Simulation summary

When a neutral iron-on-manganese antisite defect in manganese iron silicide (MnFeSi2) (P4/mmm, #123) (32-atom supercell, referenced to the pure elements) is calculated with r2SCAN, the formation energy E_f is -0.33 eV.
We ran HSE12s on an isolated sheet of zirconium titanium sulfide (Zr3TiS8) (R-3m, #166) (3 layers thick) and found that its calculated minimum direct band gap is 1.458 eV.